First-principles data

crystal & space group & system & functional & remark & result & experiment \\
\hline
IrSn2 & Fm-3m & Sc substituting for Ir, 1 in 8 & HSEsol & - & density of states within about 0.4 eV of the Fermi energy 0.342 states/eV per atom & - \\
BaSrPBr & R3m & (11$\bar{2}$0) surface, film thickness 4.5 Å & r2SCAN & - & surface energy γ 0.56 J/m² & - \\
LaPt$_{5}$Sb (lanthanum platinum antimonide) & P$\bar{1}$ & - & r2SCAN & - & unit-cell parameter a 5.405 Å; b 5.405 Å; length of lattice vector c 10.88 Å & - \\
Ni-Ag-Cu compound NiAgCu$_{2}$ & R3m & (11$\bar{2}$0) surface, film thickness 3.9 Å & HSE06 & - & density of states within about 0.2 eV of the Fermi energy 0.246 states/eV per atom; spin polarization around the Fermi energy -6.52 %; highest spin magnetic moment among all atomic sites 1.046 Bohr magnetons & - \\
NbMoGe$_{4}$ (niobium molybdenum germanide) & C2/m & - & optB88-vdW & - & density of states within about 0.4 eV of the Fermi energy 0.334 states/eV per atom & - \\
chalcopyrite copper gallium diselenide & - & Tl$_{\mathrm{Ga}}$ center, site fraction 1/8 & HSE06 & doubtful: it includes the strain energy of another functional's geometry & ΔE$_{sub}$ 1.38 eV & - \\
orthorhombic black phosphorus & - & Br$_{\mathrm{P}}$ center, site fraction 1/24 & HSE06+D3(BJ) & - & computed largest energy gap near the Fermi level 0.475 eV; computed energy gap between occupied and unoccupied states 0.000 eV & undoped P (A17, Cmce): band gap = 0.3 eV \\
Co3PdNi2 & P4/mmm & (101) surface, 4.9 Å film & PBEsol & - & average nearest-neighbor distance 2.332 Å; slab thickness between the outermost nuclei 3.906 Å; separation of the closest pair of atoms 2.183 Å & - \\